DFT results

Crystal  Method  Adatom–Cu bond length (shortest) at the most stable site [Å]  Vertical distance above the outermost atom of the clean surface, at the minimum-energy site [Å]  Bader charge in the most favourable adsorption site [e]  Adatom spin moment magnitude (Hirshfeld) at the preferred adsorption site [Bohr magnetons]
Co/Cu(100) (single adatom, 1.5% biaxial compression)  r2SCAN+rVV10  2.40  1.64  0.15  2.13